NaMg₄Ga (Pmma, No. 51)
functional: r2SCAN
formation energy from the elements: -0.03 eV/atom

In₄Se₃S (R3m, No. 160)
functional: r²SCAN+rVV10
bulk modulus K: 29 GPa

boron nitride (BN) (Fmm2, No. 42), (010) slab
functional: r²SCAN+rVV10
surface formation energy: 0.20 J/m2

RhCuGa2 (Fm-3m)
functional: r2SCAN
magnetic moment per atom: 0.00 μB/atom

silver sesquioxide (Ag₂O₃) (Fdd2, No. 43)
functional: r²SCAN+rVV10
mass per unit volume: 7.15 g/cm3
energy relative to competing phases: 71 meV/atom
cohesive energy (E_coh): 3.05 eV/atom
observed: density 7.084 g/cm³

CuInGeSe₄(001) slab (I4̄, No. 82)
functional: r2SCAN
surface formation energy: 0.48 J/m2

Fe₄Ni₁₅Ge (P4/mmm, No. 123)
functional: r2SCAN
remark: the magnetic order is undecided
magnetic moment per atom: 1.11 μB/atom

Tc5Si3 (I4/mcm)
functional: r²SCAN, from the Fermi surface
average plasma frequency: 2.92 eV

KBa₂O (Cmme, No. 67)
functional: r²SCAN+rVV10
mass per unit volume: 2.47 g/cm3
energy relative to competing phases: 5 meV/atom
cohesive energy (E_coh): 3.46 eV/atom
DOS at the Fermi level: 0.55 per eV per atom

chromous orthosilicate (Cr₂SiO₄) (Fddd, No. 70)
functional: r²SCAN+rVV10
r2SCAN BTE mean free path Λ50 at 50% thermal conductivity accumulation at 300 K: 55.0 nm
four-phonon contribution to the total scattering rate of heat-carrying phonons at 300 K (BTE, r2SCAN): 8.2 %

LuSnSbO₆ (P312, No. 149)
functional: strained cells' levels (r²SCAN, without spin-orbit coupling)
CBM deformation potential E_def: 6.8 eV

SrPd₄Ga₆ (P6̄m2, No. 187)
functional: r2SCAN
electrical resistivity of a square nanowire 8 nm wide at 300 K (r2SCAN, with any SOC correction): 19.4 μΩ·cm
Drude momentum relaxation time of electrons at 300 K in r2SCAN, with any spin-orbit coupling correction included: 8.2 fs
ρph(77 K) from Ziman's formula (r2SCAN, with any SOC correction): 4.30 μΩ·cm
unscreened free-carrier plasma energy (r2SCAN meta-GGA, any SOC correction included): 5.32 eV
d ln ρe-ph/dT at T = 300 K (r2SCAN, SOC-corrected where applicable): 0.346 % per K
ρ_max/ρ_min over directions (r2SCAN, SOC-corrected where applicable): 2.63

In₂HfF₆ (P3̄m1, No. 164)
functional: HSE06+D3
formation energy from the elements: -2.91 eV/atom

BaPdPtSb₂ (I4/mmm, No. 139)
functional: r2SCAN
mass per unit volume: 9.18 g/cm3
energy relative to competing phases: 8 meV/atom
cohesive energy (E_coh): 4.26 eV/atom
DOS at the Fermi level: 0.37 per eV per atom

Lu₃CuO₆ (P1̄, No. 2)
functional: r²SCAN+U
magnetic moment per atom: 0.00 μB/atom

BaSrO2 (R-3m)
functional: r²SCAN+rVV10
mass per unit volume: 5.64 g/cm3
energy relative to competing phases: 22 meV/atom
cohesive energy (E_coh): 5.38 eV/atom

Cu₃NbTe₂Se₂ (Cmm2, No. 35)
functional: r2SCAN
mass per unit volume: 5.88 g/cm3
energy relative to competing phases: 2 meV/atom
cohesive energy (E_coh): 3.95 eV/atom

MgGa₂SiN₄ (I4̄2m, No. 121)
functional: r²SCAN+rVV10 with the gap of HSE06, with independent particles
193 nm k value of the film: 0.43
193 nm refractive index (RI) of the film: 2.71

Th2Sb3Se (P4mm)
functional: r2SCAN
formation energy from the elements: -1.21 eV/atom

CsAgNpS3 (Cmcm), temperature: 300
functional: Boltzmann equation in PET-OMat, on a structure that the potential relaxed and DFT didn't
remark: without scattering by spins
lattice thermal conductivity along the b axis at 300 K from the Boltzmann transport equation with a machine-learning potential: 0.47 W m-1 K-1
c-axis phonon thermal conductivity κph at T = 300 K (Boltzmann transport equation, MLFF): 1.78 W m-1 K-1

Pd₃Te₈ (R3̄, No. 148)
functional: r2SCAN
principal plasma energy ratio ħω_p,mid/ħω_p,max: 0.67
integrated solar absorptance A_sol of an optically flat surface: 33 %
T_vis (daylight, 10 nm thick film): 24 %
−ε1/ε2 at 633 nm: 0.30
reflectance at 633 nm: 59 %
reflectance difference between polarizations at 633 nm: 15 points

La₃ZnO (Imma, No. 74)
functional: r²SCAN+rVV10
shear modulus: 25 GPa
modulus of elasticity in tension: 67 GPa

Cd₃Mn₂Te₅ (I4̄m2, No. 119)
functional: r2SCAN
formation energy from the elements: -0.57 eV/atom

Li₂NiO₃ (C2/m, No. 12)
functional: Boltzmann equation in r²SCAN+U
κC/(κP + κC) at T = 300 K (r2SCAN+U phonon BTE): 4.87 %
κL,max/κL,min at 300 K from the r²SCAN+U phonon BTE: 2.00
smallest principal value of the lattice thermal conductivity tensor at 300 K from the Boltzmann transport equation with r²SCAN+U: 7.37 W m-1 K-1
average frequency-normalised phonon broadening at 300 K at the r2SCAN+U level: 2.1 %
average lattice thermal conductivity at 300 K (r2SCAN+U): 11.89 W m-1 K-1